First-principles data

When Al₃P₂As (I-4m2) is calculated with DFT (r2SCAN), the calculated bandgap is 1.8 eV. We ran DD-RSH-CAM on LiZrPdIn intermetallic (F-43m) (in the LiTiPdIn lattice) and found that its calculated bandgap is 0.8 eV. We ran rMS-RPBEl on GeBiTe₃ (R-3) and found that its calculated bandgap is 0.2 eV. We ran mBEEF on Zr₂PtSi₂ (zirconium platinum silicide) (Immm) and found that its calculated bandgap is 0.0 eV.